Relaxed structures from a DFT study of amorphous Ru50W50; melt-quenched

They can include metastable forms, forms that only their symmetry keeps from distorting, and reference structures, such as a clean host or a free molecule. Many lattices were held, and may come from another functional. Learned potentials proposed many of the starting structures, and made any amorphous part.

A cell of the glass (70 Ru and 70 W atoms), relaxed in PBEsol with its volume free:
140
Lattice="12.7635 0 0 0 12.7635 0 0 0 12.7635" pbc="T T T"
W 10.413 4.815 0.116
Ru 5.959 5.171 0.241
Ru 12.027 7.225 0.173
W 5.066 9.469 0.208
Ru 0.696 9.196 0.303
W 5.355 0.523 0.391
Ru 8.673 9.548 0.49
Ru 3.627 2.591 0.868
W 11.943 2.956 0.975
W 11.658 12.686 1.009
W 4.654 7.044 1.345
W 9.831 7.123 1.442
Ru 1.259 11.318 1.443
W 6.288 3.005 1.51
Ru 1.51 3.985 1.479
Ru 7.131 7.493 1.536
Ru 3.887 11.375 1.54
W 1.856 6.668 1.581
W 9.179 2.413 1.679
W 9.084 12.1 1.689
Ru 8.218 4.986 1.843
W 1.089 1.219 1.923
W 6.627 11.305 1.884
Ru 2.748 9.156 2.11
Ru 10.992 9.713 2.1
Ru 12.171 5.678 2.294
W 3.904 4.802 2.379
Ru 7.092 0.887 2.628
Ru 0.254 8.217 2.713
Ru 4.433 0.929 2.825
W 5.257 9.166 2.831
W 8.501 9.135 2.941
W 11.26 1.318 3.146
W 10.355 4.233 3.175
Ru 6.153 5.521 3.29
Ru 12.509 11.788 3.427
W 2.658 2.758 3.476
Ru 0.041 3.344 3.512
Ru 10.791 7.535 3.76
Ru 2.331 12.31 3.791
W 5.413 3.029 3.949
W 3.466 7.254 3.935
W 1.604 5.374 3.964
W 9.941 11.182 3.97
Ru 8.671 6.188 4.071
Ru 9.078 1.274 4.187
Ru 7.83 3.546 4.153
W 1.74 9.859 4.253
W 4.693 11.655 4.256
Ru 6.728 7.824 4.481
Ru 7.044 10.596 4.466
Ru 11.873 9.628 4.779
W 0.765 1.115 4.897
W 6.427 0.745 5.128
Ru 0.643 7.513 5.217
Ru 4.633 9.349 5.256
W 3.888 4.531 5.374
W 12.053 5.278 5.374
W 3.575 1.461 5.518
Ru 11.214 2.809 5.534
W 9.14 9.111 5.612
W 10.948 0.19 5.653
W 6.689 5.473 5.815
Ru 1.306 3.361 5.86
Ru 8.466 12.045 5.929
W 9.477 4.732 5.974
Ru 0.478 11.606 6.003
Ru 4.601 6.981 6.293
Ru 10.995 7.475 6.298
Ru 3.14 11.285 6.323
Ru 8.624 2.182 6.51
W 6.056 2.994 6.523
W 2.459 8.554 6.558
Ru 6.688 8.898 6.728
W 2.162 5.683 6.83
Ru 5.965 11.372 6.838
Ru 10.738 10.755 6.875
Ru 8.458 7.029 6.997
Ru 12.728 9.255 7.301
W 12.414 1.403 7.435
W 2.073 0.525 7.624
Ru 4.71 0.818 7.591
W 3.18 3.173 7.808
W 7.214 0.56 7.92
W 12.664 4.141 7.897
Ru 4.51 9.408 7.874
Ru 9.827 0.291 8.007
W 5.138 5.162 8.047
W 8.348 10.511 7.98
Ru 7.888 4.463 8.075
Ru 10.476 5.664 8.126
W 0.248 6.936 8.144
W 10.34 2.981 8.494
Ru 0.114 11.56 8.522
W 10.403 8.433 8.618
Ru 3.296 7.15 8.699
Ru 6.097 7.416 8.685
Ru 5.812 2.764 8.993
W 1.986 9.801 8.992
W 3.981 11.608 8.974
Ru 1.078 2.201 9.415
W 8.43 6.835 9.556
Ru 6.396 10.584 9.592
W 10.776 10.907 9.557
W 1.699 4.958 9.711
W 11.549 0.74 9.929
W 8.108 2.411 9.923
Ru 3.68 1.556 10.039
Ru 3.983 4.209 10.101
W 8.53 12.461 10.121
Ru 1.888 12.444 10.194
W 6.003 0.408 10.34
Ru 11.882 6.178 10.301
W 12.529 8.916 10.3
Ru 9.521 4.639 10.399
Ru 6.63 4.999 10.418
W 4.392 9.04 10.362
Ru 1.58 7.302 10.627
W 8.736 9.68 10.574
W 12.039 3.553 10.688
W 4.687 6.555 10.963
Ru 10.059 7.633 11.331
W 6.836 8.174 11.432
Ru 4.425 11.572 11.534
W 2.278 10.243 11.584
W 5.495 2.825 11.686
W 2.161 2.969 11.658
W 12.677 11.501 11.679
W 10.139 1.999 11.768
Ru 0.236 1.371 11.956
Ru 9.906 11.941 12.028
Ru 7.045 11.223 12.121
Ru 8.029 3.65 12.276
W 0.51 5.201 12.315
Ru 8.233 6.2 12.309
Ru 11.035 9.709 12.29
W 7.816 1.012 12.544
Ru 3.26 5.153 12.533
Ru 3.003 7.922 12.464
W 2.585 0.301 12.689

A cell of the glass (70 Ru and 70 W atoms), relaxed in PBEsol with its volume free:
140
Lattice="12.7494 0 0 0 12.7494 0 0 0 12.7494" pbc="T T T"
Ru 0.531 7.451 0.138
Ru 6.404 12.456 0.084
W 12.447 2.812 0.178
W 7.81 6.805 0.274
W 8.709 0.992 0.382
W 2.007 4.53 0.446
Ru 3.208 7.795 0.533
W 3.893 0.341 0.735
Ru 0.215 12.726 0.777
W 4.634 10.385 0.932
W 10.556 7.152 1.041
Ru 10.456 11.945 1.041
Ru 4.036 2.951 1.156
W 6.579 4.593 1.207
W 7.934 10.91 1.329
W 1.746 9.574 1.393
Ru 10.871 4.373 1.608
Ru 1.756 1.952 1.657
W 6.169 1.75 1.771
Ru 4.139 5.619 1.751
Ru 8.69 3.021 1.883
Ru 0.404 5.63 1.917
Ru 5.243 8.027 2.007
Ru 10.433 9.543 1.954
W 10.907 1.554 2.062
Ru 7.963 8.385 2.249
Ru 2.34 11.917 2.178
W 8.85 5.645 2.493
W 12.557 8.128 2.72
W 12.405 10.977 2.731
Ru 5.435 12.219 2.762
W 8.278 0.307 2.897
W 2.705 7.558 3.016
W 12.695 3.34 3.117
Ru 3.64 9.926 3.328
W 0.593 0.606 3.406
W 5.025 3.774 3.438
W 2.442 3.871 3.362
Ru 6.246 9.938 3.377
Ru 3.611 1.339 3.456
W 6.472 6.363 3.483
Ru 8.85 10.426 3.748
Ru 11.279 5.753 3.943
W 9.931 7.91 3.86
Ru 10.616 12.378 3.889
W 7.475 3.645 4.005
Ru 6.202 1.488 4.32
W 10.033 3.64 4.38
Ru 1.055 6.033 4.364
W 1.236 9.564 4.434
Ru 3.819 5.814 4.506
Ru 2.543 11.918 4.67
Ru 7.099 11.991 4.843
W 4.915 8.137 4.863
Ru 7.581 8.455 4.888
W 11.546 1.609 5.055
Ru 11.201 10.027 5.061
Ru 1.613 2.074 5.252
W 8.566 6.082 5.302
Ru 8.746 1.468 5.471
W 12.11 7.629 5.561
W 12.682 4.058 5.69
W 0.254 11.888 5.74
W 4.714 12.612 5.707
W 4.092 2.581 5.752
W 5.941 5.065 5.833
Ru 2.295 7.688 5.844
Ru 5.908 10.127 6.183
Ru 2.383 4.717 6.277
Ru 8.869 10.915 6.278
W 3.38 10.128 6.393
W 6.52 2.326 6.719
Ru 8.434 3.956 6.713
W 9.579 8.536 6.674
Ru 10.542 12.724 6.72
W 10.754 5.547 6.813
Ru 2.553 0.146 7.147
W 6.763 7.611 7.105
W 4.204 6.62 7.214
W 0.635 9.497 7.176
Ru 0.108 1.363 7.312
W 10.607 2.741 7.348
Ru 6.968 12.47 7.338
W 0.657 6.391 7.474
W 2.241 2.64 7.844
Ru 4.593 4.058 7.882
Ru 10.961 10.454 7.953
Ru 8.483 1.64 8.218
Ru 7.429 9.836 8.216
Ru 0.002 3.902 8.267
Ru 11.521 7.912 8.285
W 4.733 1.321 8.355
Ru 6.79 5.435 8.373
W 4.976 11.437 8.433
Ru 0.499 11.886 8.36
W 9.05 6.738 8.551
Ru 2.429 8.049 8.565
Ru 4.966 8.823 8.613
Ru 2.434 5.293 8.847
W 8.954 11.943 8.886
Ru 11.042 0.731 9.159
W 2.601 10.494 9.165
W 9.058 4.167 9.318
Ru 11.308 5.66 9.516
W 6.502 3.019 9.579
W 2.759 0.299 9.728
W 9.418 9.086 9.656
Ru 0.155 9.636 9.724
W 4.818 6.192 9.803
Ru 0.623 1.864 9.86
W 6.803 0.328 10.099
W 3.339 3.282 10.124
Ru 0.773 6.909 10.113
Ru 6.968 7.675 10.132
Ru 11.177 3.132 10.345
W 6.856 10.397 10.584
Ru 8.996 1.837 10.735
W 10.894 10.958 10.689
W 0.868 4.285 10.755
Ru 0.308 12.161 10.896
W 4.408 8.969 11.047
Ru 7.116 5.075 11.069
Ru 9.384 6.537 11.143
W 11.408 8.014 11.111
Ru 4.563 11.652 11.123
Ru 1.977 8.882 11.322
W 4.814 1.561 11.391
Ru 2.789 6.127 11.442
Ru 8.763 11.774 11.576
W 11.166 0.854 11.809
W 4.815 4.303 11.937
W 1.994 1.631 11.979
W 11.802 5.416 12.116
W 2.248 11.3 12.135
Ru 6.972 2.638 12.233
W 9.358 4.027 12.222
Ru 5.357 6.766 12.368
Ru 9.265 9.115 12.407
Ru 6.59 9.073 12.649
W 12.3 10.056 12.734

A cell of the glass (70 Ru and 70 W atoms), relaxed in PBEsol with its volume free:
140
Lattice="12.7604 0 0 0 12.7604 0 0 0 12.7604" pbc="T T T"
Ru 7.875 4.798 0.385
Ru 3.943 6.103 0.392
Ru 3.188 8.874 0.371
W 5.951 12.701 0.422
Ru 7.331 2.367 0.531
Ru 5.304 3.947 0.654
W 3.43 11.522 0.716
W 1.66 5.442 1.246
Ru 8.782 0.288 1.322
W 11.902 3.748 1.346
W 8.107 9.236 1.323
Ru 1.684 2.777 1.414
Ru 5.53 8.37 1.462
W 11.342 0.772 1.596
W 4.29 1.798 1.556
W 9.989 5.345 1.685
Ru 10.572 8.101 1.762
Ru 1.131 7.924 1.875
W 1.518 0.314 2.015
W 10.246 10.924 2.031
Ru 1.314 10.495 2.063
Ru 6.026 10.837 2.098
Ru 5.881 5.877 2.206
W 8.096 6.999 2.381
W 9.368 2.665 2.578
W 3.713 4.346 2.707
W 3.629 7.259 2.699
W 6.844 0.923 2.826
W 12.381 6.297 2.771
Ru 3.669 9.854 2.841
Ru 6.381 3.434 2.912
W 4.376 12.602 3.177
W 11.977 9.434 3.336
Ru 0.994 4.179 3.466
W 12.271 1.939 3.586
W 7.941 11.335 3.587
Ru 12.34 12.033 3.673
Ru 9.805 0.424 3.819
W 8.314 4.854 3.799
W 2.523 1.853 3.917
Ru 11.106 4.314 3.932
W 6.206 8.494 3.869
Ru 9.146 9.102 3.915
Ru 2.143 11.544 4.242
W 10.362 6.934 4.26
Ru 1.526 9.024 4.331
W 1.916 6.393 4.39
Ru 5.354 5.471 4.714
Ru 7.86 2.276 4.816
W 5.058 2.454 4.776
W 5.122 10.741 4.861
Ru 4.039 8.158 5.142
Ru 3 4.104 5.202
Ru 7.831 7.055 5.17
Ru 6.326 0.198 5.333
W 10.436 10.892 5.278
Ru 12.512 5.798 5.57
Ru 12.037 8.431 5.64
Ru 1.146 0.631 5.652
W 10.057 2.859 5.666
W 0.346 3.159 5.675
Ru 7.593 10.083 5.766
Ru 11.434 0.694 5.884
W 3.692 0.004 5.976
Ru 0.241 10.943 6.057
W 7.34 4.558 6.22
Ru 9.925 5.393 6.183
W 8.839 0.133 6.258
W 2.734 10.087 6.346
Ru 3.598 6.144 6.482
Ru 9.527 8.39 6.568
Ru 1.399 7.561 6.743
W 5.917 7.128 6.846
Ru 5.011 3.974 6.96
W 2.69 2.398 7.084
Ru 5.34 9.583 7.098
Ru 1.551 4.847 7.368
Ru 4.991 1.397 7.48
W 7.471 2.213 7.502
Ru 11.82 4.225 7.644
Ru 9.243 10.78 7.636
W 6.528 11.822 7.619
W 11.568 6.906 7.751
W 8.354 6.591 7.95
W 11.515 9.558 7.945
W 0.124 1.852 7.961
Ru 10.2 2.058 8.035
W 1.512 12.188 8.053
W 11.387 12.205 8.109
W 3.527 8.237 8.289
Ru 1.255 9.714 8.426
W 7.531 9.193 8.51
W 4.02 11.531 8.522
Ru 6.806 4.403 8.811
Ru 4.318 5.833 8.796
Ru 8.554 0.253 8.916
W 9.704 4.612 8.868
W 1.472 6.804 9.206
Ru 4.216 3.311 9.367
Ru 6.345 7.127 9.511
Ru 6.168 0.974 9.554
W 1.404 3.586 9.562
W 3.093 1.189 9.664
Ru 5.188 9.579 9.805
Ru 12.083 5.643 9.908
W 9.868 7.656 9.968
W 9.586 10.735 10.138
W 0.548 0.729 10.218
W 8.402 2.867 10.237
Ru 11.551 3.072 10.176
Ru 12.403 8.296 10.242
Ru 6.972 11.368 10.207
W 10.646 0.748 10.336
W 12.305 10.909 10.325
Ru 2.445 8.96 10.572
Ru 8.117 5.654 10.659
Ru 2.892 5.332 10.772
W 2.181 11.323 10.774
Ru 4.342 7.464 11.033
Ru 5.53 4.994 11.082
Ru 7.779 8.895 11.08
Ru 4.567 12.098 11.079
W 8.088 0.607 11.541
W 5.309 1.992 11.572
W 10.361 4.871 11.7
Ru 0.519 4.497 11.916
Ru 1.567 7.09 12.009
W 3.12 3.425 12.18
W 10.524 9.448 12.235
W 5.526 9.944 12.247
Ru 2.569 0.909 12.266
Ru 10.507 12.156 12.323
W 12.749 1.936 12.356
W 6.585 6.99 12.414
Ru 9.182 7.191 12.52
W 0.506 9.388 12.531
W 9.924 2.407 12.631
W 11.899 6.827 12.64
Ru 8.093 11.056 12.582
W 0.319 11.987 12.7
